crystal  symmetry  functional  result
Cs₂SbH  Pnma, no. 62  r2SCAN+rVV10  mh* (∥ c) 1.4 m₀; a-axis hole mass mh,a 1.5 m₀
AgBi2CuSe4  Pmn21  r2SCAN+rVV10  a-axis hole mass mh,a 0.45 m₀; effective hole mass parallel to b 0.50 m₀; mh* (∥ c) 2.0 m₀
PbC4N6  Pnma  r²SCAN  a-axis hole mass mh,a 0.66 m₀; effective hole mass parallel to b 4.7 m₀
AuSbO₄  Cc, no. 9  r²SCAN  hole effective mass at 10° from the normal to the bc plane 1.1 m₀; effective hole mass parallel to b 4.1 m₀; effective hole mass along a direction tilted 10° from the c axis 5.0 m₀
SbP₃O₉  Cc, no. 9  r²SCAN  effective hole mass parallel to b 6.8 m₀; m*h (18° off [101]) 12 m₀; m*h (3° off [101̄]) 15 m₀
GaTeI  Pmn2₁, no. 31  r2SCAN+rVV10  a-axis hole mass mh,a 0.33 m₀; mh* (∥ c) 1.2 m₀; effective hole mass parallel to b 37 m₀
NaTlCuBr₃  P2₁/m, no. 11  r2SCAN+rVV10  effective hole mass parallel to b 2.2 m₀
PdTiO₄  I4₁md, no. 109  r²SCAN  hole effective mass in the ab plane 2.0 m₀; mh* (∥ c) 2.3 m₀
CsGdMnO₃  Cmcm, no. 63  r2SCAN+U  a-axis hole mass mh,a 4.7 m₀; mh* (∥ c) 9.5 m₀
Mn₃Ga₂Cr₁₂Se₂₄  I4̄m2, no. 119  r²SCAN  hole effective mass in the ab plane 3.5 m₀; mh* (∥ c) 3.0 m₀
LaYGa₂O₆  Pmc2₁, no. 26  r²SCAN  a-axis hole mass mh,a 2.5 m₀; effective hole mass parallel to b 3.9 m₀; mh* (∥ c) 3.9 m₀
C2H4ONF  P-1  r2SCAN+rVV10  m*h (17° off [011]) 1.8 m₀; m*h (5° off [111̄]) 6.9 m₀; m*h (28° off [11̄0]) 26 m₀
BiAuO3  Pbcm  r²SCAN  effective hole mass parallel to b 0.56 m₀; mh* (∥ c) 1.0 m₀; a-axis hole mass mh,a 2.5 m₀
Rb₅ScO₄  Pmmn, no. 59  r²SCAN  a-axis hole mass mh,a 3.9 m₀; mh* (∥ c) 4.4 m₀; effective hole mass parallel to b 7.3 m₀
Li3MnNbO6  C2  r2SCAN+U  effective hole mass parallel to b 2.5 m₀; hole effective mass at 19° from the normal to the ab plane 2.8 m₀; effective mass of holes at 19° to the a-axis 6.5 m₀
Tl₂PtAs₂S₆  P3̄, no. 147  r2SCAN+rVV10  hole effective mass in the ab plane 1.4 m₀; mh* (∥ c) 2.6 m₀